## Au$_{3}$Bi (Pmmn)
r2SCAN meta-GGA results
average net Bader charge per Au atom: -0.24 e
average net Bader charge per Bi atom: 0.73 e

## SrAg6Al6 (Immm)
r2SCAN meta-GGA results
average net Bader charge per Sr atom: 1.32 e
average net Bader charge per Ag atom: -0.79 e
average net Bader charge per Al atom: 0.57 e

## RbHgInI2 (C2/m)
r2SCAN+rVV10 results
average net Bader charge per Rb atom: 0.81 e
average net Bader charge per Hg atom: -0.07 e
average net Bader charge per In atom: 0.61 e
average net Bader charge per I atom: -0.68 e

## Cs4BaU3S12 (Im-3m)
r2SCAN+rVV10 results
average net Bader charge per Cs atom: 0.83 e
average net Bader charge per Ba atom: 1.45 e
average net Bader charge per U atom: 2.18 e
average net Bader charge per S atom: -0.94 e

## RaMn2O3 (Immm)
r2SCAN+U results
average net Bader charge per Ra atom: 1.54 e
average net Bader charge per Mn atom: 1.43 e
average net Bader charge per O atom: -1.47 e

## CoGa$_{3}$Mg (Pnma)
r2SCAN meta-GGA results
average net Bader charge per Mg atom: 1.55 e
average net Bader charge per Co atom: -0.84 e
average net Bader charge per Ga atom: -0.24 e

## Hf$_{4}$Rh$_{5}$Zr (P4/mmm)
r2SCAN meta-GGA results
average net Bader charge per Hf atom: 1.62 e
average net Bader charge per Zr atom: 1.49 e
average net Bader charge per Rh atom: -1.60 e

## Ga$_{2}$LaPt$_{2}$ (I4/mmm)
r2SCAN meta-GGA results
average net Bader charge per La atom: 1.70 e
average net Bader charge per Pt atom: -1.35 e
average net Bader charge per Ga atom: 0.50 e

## Mn$_{5}$S$_{8}$ (C2/m)
r2SCAN meta-GGA results
average net Bader charge per Mn atom: 1.32 e
average net Bader charge per S atom: -0.83 e

## Au$_{15}$Ca$_{2}$Pd$_{2}$ (R$\bar{3}$m)
r2SCAN meta-GGA results
average net Bader charge per Ca atom: 1.54 e
average net Bader charge per Pd atom: -0.05 e
average net Bader charge per Au atom: -0.20 e

## AlCaGe$_{2}$Sr$_{2}$ (Ibam)
r2SCAN meta-GGA results
average net Bader charge per Sr atom: 1.25 e
average net Bader charge per Ca atom: 1.26 e
average net Bader charge per Al atom: 1.18 e
average net Bader charge per Ge atom: -2.47 e

## BiLuO$_{8}$V$_{2}$ (I$\bar{4}$m2)
r2SCAN meta-GGA results
average net Bader charge per Lu atom: 2.30 e
average net Bader charge per Bi atom: 2.16 e
average net Bader charge per V atom: 2.26 e
average net Bader charge per O atom: -1.12 e

## Ga$_{4}$Pd$_{5}$Pt$_{4}$ (I4/m)
r2SCAN meta-GGA results
average net Bader charge per Pd atom: -0.25 e
average net Bader charge per Pt atom: -0.49 e
average net Bader charge per Ga atom: 0.80 e

## Co$_{2}$MgY$_{6}$ (Immm)
r2SCAN meta-GGA results
average net Bader charge per Y atom: 0.97 e
average net Bader charge per Mg atom: -1.18 e
average net Bader charge per Co atom: -2.33 e

## TaMnNi2 (P4/mmm)
r2SCAN meta-GGA results
average net Bader charge per Ta atom: 1.06 e
average net Bader charge per Mn atom: 0.15 e
average net Bader charge per Ni atom: -0.60 e

## antifluorite beryllium carbide
r2SCAN meta-GGA results
average net Bader charge per Be atom: 1.68 e
average net Bader charge per C atom: -3.35 e

## Ni2TeSe (Amm2)
r2SCAN meta-GGA results
average net Bader charge per Ni atom: 0.20 e
average net Bader charge per Te atom: 0.02 e
average net Bader charge per Se atom: -0.43 e

## CdSO₄·H₂O (P2₁/c)
r2SCAN meta-GGA results
average net Bader charge per Cd atom: 1.47 e
average net Bader charge per H atom: 0.65 e
average net Bader charge per S atom: 4.08 e
average net Bader charge per O atom: -1.37 e

## C₁₂H₉AgN₄O₃ (P-1)
r2SCAN+rVV10 results
average net Bader charge per Ag atom: 0.64 e
average net Bader charge per C atom: 0.25 e
average net Bader charge per O atom: -0.58 e
average net Bader charge per N atom: -0.76 e
average net Bader charge per H atom: 0.13 e

## Cl$_{6}$PuRb$_{2}$ (Cmc2$_{1}$)
r2SCAN+U results
average net Bader charge per Rb atom: 0.90 e
average net Bader charge per Pu atom: 2.27 e
average net Bader charge per Cl atom: -0.68 e

## NTi$_{3}$Zn (P6$_{3}$/mmc)
r2SCAN meta-GGA results
average net Bader charge per Ti atom: 1.14 e
average net Bader charge per Zn atom: -1.54 e
average net Bader charge per N atom: -1.87 e

## CaRuY$_{3}$ (P2$_{1}$/m)
r2SCAN meta-GGA results
average net Bader charge per Ca atom: 1.02 e
average net Bader charge per Y atom: 0.63 e
average net Bader charge per Ru atom: -2.90 e

## Ga$_{2}$O$_{9}$Y$_{4}$ (Pbcn)
r2SCAN meta-GGA results
average net Bader charge per Y atom: 2.24 e
average net Bader charge per Ga atom: 1.90 e
average net Bader charge per O atom: -1.42 e

## CoKS$_{3}$Ti (P2$_{1}$/m)
r2SCAN meta-GGA results
average net Bader charge per K atom: 0.83 e
average net Bader charge per Co atom: 0.60 e
average net Bader charge per Ti atom: 1.81 e
average net Bader charge per S atom: -1.08 e